Computed values

Crystal & Theory & Remark & Result \\
\hline
amorphous Si20Ga15S65 & r2SCAN+D3 & a learned potential made the glass & formation energy -0.621 eV/atom \\
amorphous GeSiTeSe (atomic ratio Ge:Si:Te:Se = 40:20:13:27) & r2SCAN with HSE06's shift & a learned potential made the glass; this method failed a lab check: Tauc gap, between like materials & computed Tauc gap 0.774 eV \\
amorphous Hf$_{15.3}$La$_{13.9}$Ti$_{6.4}$O$_{64.3}$ & DFT (r2SCAN) & a learned potential made the glass & static dielectric constant 22.2 \\
amorphous BN:H (47 at.% B, 47 at.% N and 6 at.% H, 2.280 g/cc) & r2SCAN+rVV10 & a learned potential made the glass & Young's modulus 178 GPa; mean coordination 3.10; mean bond length 1.459 Å; formation energy -0.920 eV/atom; pressure 3.5 GPa \\
amorphous Hf–O–N (37 at.% Hf, 40.9 at.% O and 22 at.% N) & DFT (r2SCAN) & a learned potential made the glass & static dielectric constant 23.2 \\
amorphous Hf$_{25.6}$Si$_{5.7}$Al$_{2.4}$O$_{66.3}$ & r2SCAN with HSE06's shift & a learned potential made the glass & computed Tauc gap 5.62 eV; refractive index at 633 nm 1.964 \\
amorphous AgSiS (atomic ratio Ag:Si:S = 20:24:56) & DFT (r2SCAN) & a learned potential made the glass & static dielectric constant 8.74 \\
amorphous PTe$_3$Se$_6$ & r2SCAN+rVV10 & a learned potential made the glass & density 4.654 g/cm³; Young's modulus 16.4 GPa; mean coordination 2.22; mean bond length 2.490 Å; formation energy 0.0817 eV/atom \\
amorphous As$_2$Se$_3$ & hybrid DFT (HSE06) & a learned potential made the glass & computed gap without tail states 2.14 eV \\
amorphous Ti$_{23.6}$Nb$_{6.4}$Ta$_{1.9}$O$_{68.1}$ & DFT (r2SCAN) & a learned potential made the glass & static dielectric constant 33.6 \\
amorphous GaGeTeSe (atomic ratio Ga:Ge:Te:Se = 25:10:5:60) & r2SCAN+rVV10 & a learned potential made the glass & density 4.519 g/cm³; Young's modulus 24.1 GPa; mean coordination 2.94; mean bond length 2.433 Å; formation energy -0.416 eV/atom \\
amorphous Al$_{21.3}$Si$_{9.9}$Y$_{6.8}$O$_{62}$ & DFT (r2SCAN) & a learned potential made the glass & formation energy -3.184 eV/atom \\